DFT results

Calculations on NiCo (Fddd) with r²SCAN+rVV10 yield a net moment of 1.27 μB/atom. Experimentally, Co0.5Ni0.5 (alloy, Fm-3m) has a saturation moment per atom of 1.14 μB. Calculations on MnPd7 (Fm-3m, #225) (in the MnFe7 lattice) with DFT (PBEsol) (remark: doubtful: two programs disagree under PBEsol) yield a net moment of 0.48 μB/atom. With AM05, we obtain for MgMnPt2 (Pmmm, #47) (under uniaxial strain of +2.25% in the [110] direction) a net moment of 0.00 μB/atom. With DFT-LDA, we obtain for CrMn2Ga (Fm-3m, #225) ((001)-plane biaxial strain: -1.2%) a net moment of 0.88 μB/atom. With mBJ, we obtain for Ni2As2O7 (C2/m, #12) (under an applied pressure of 15 GPa) a net moment of 0.36 μB/atom. With WC, we obtain for LiSrCuF6 (P312, #149) (+2.25% strain along [1-100], no Poisson relaxation) a net moment of 0.22 μB/atom. Calculations on ZnCrF6 (R-3) with mBJ yield a net moment of 0.25 μB/atom. With r2SCAN meta-GGA, we obtain for Ba2SrRuS6 (I4/m, #87) a net moment of 0.00 μB/atom. With r2SCAN meta-GGA, we obtain for NbCo5 (Cmmm, #65) a net moment of 1.07 μB/atom. Calculations on Sr2FeCuO6 (R-3, #148) (in the Sr2FeAuO6 lattice) with MVS yield a net moment of 0.50 μB/atom. With HSE06 hybrid DFT, we obtain for HfV2O4 (I41/amd) a net moment of 0.00 μB/atom. Calculations on PdNi8 (I4/mmm, #139) with PBEsol+SOC yield a net moment of 0.61 μB/atom. Calculations on Hf2VSe4Te2 (P3m1, #156) (in the Hf2SnSe4Te2 lattice) with HSE06 hybrid DFT yield a net moment of 0.14 μB/atom. Calculations on Pt3Ni2Ag (P4/mmm, #123) with DFT (PBEsol) yield a net moment of 0.37 μB/atom. Calculations on Ba2RuAlO6 (Fm-3m, #225) ([110]–[001] shear strain: +3%) with v2-sregTM (remark: not the ground state) yield a net moment of 0.30 μB/atom. With DFT (PBEsol), we obtain for NiIn (P6/mmm, #191) (in the CuIn lattice) a net moment of 0.00 μB/atom. Calculations on Mn4Zn3GaGe4 (Amm2, #38) with DFT-LDA yield a net moment of 0.74 μB/atom. Calculations on MoCd4 (Im-3m, #229) (in the MoIn4 lattice) with HSE06 hybrid DFT yield a net moment of 0.79 μB/atom. Calculations on YMnF6 (Fm-3m) with r²SCAN+rVV10 yield a net moment of 0.50 μB/atom. With r²SCAN+SOC, we obtain for VFe2 (Immm, #71) (remark: doubtful) a net moment of 1.13 μB/atom. Calculations on PrAuGe (P63mc) with PBEsol+SOC yield a net moment of 0.67 μB/atom. With r2SCAN meta-GGA, we obtain for FeSi-type MnSi ((001)-plane biaxial strain: +0.75%) a net moment of 1.02 μB/atom. In experiments on unstrained MnSi (B20, P213), the saturation moment per atom is 0.2 μB (spontaneous moment per Mn; helimagnetic in zero field). Calculations on Ti2CrMn2Fe (C2/m, #12) (in the Zr2CrMn2Fe lattice) with r2SCAN meta-GGA (remark: doubtful) yield a net moment of 1.25 μB/atom. Calculations on In2MnHgF6 (Fm-3m, #225) with OFR2 yield a net moment of 0.30 μB/atom. Calculations on SrFe2Sb2 (P-3m1, #164) (in the SrMn2Sb2 lattice) with DFT (PBEsol) yield a net moment of 1.05 μB/atom. With DFT (PBEsol), we obtain for DyIrSi3 (I4mm, #107) a net moment of 0.92 μB/atom. With r2SCAN meta-GGA, we obtain for FePdCu2 (P4mm, #99) (under uniaxial strain of +1% in the [100] direction) a net moment of 0.83 μB/atom. Calculations on V2ZnPd5 (I4/mmm) with vdW-DF2 yield a net moment of 0.56 μB/atom. Calculations on MgMnSn (P4/nmm, #129) with r2SCAN meta-GGA yield a net moment of 1.31 μB/atom. With r2SCAN meta-GGA, we obtain for Mo3PtSe8 (R-3) a net moment of 0.35 μB/atom. With DFT (PBEsol), we obtain for Na2MnSnSTe3 (Cm, #8) a net moment of 0.52 μB/atom. Calculations on InMnO3 (P63/mmc, #194) (under an applied pressure of 3 GPa) with DFT-LDA yield a net moment of 0.71 μB/atom.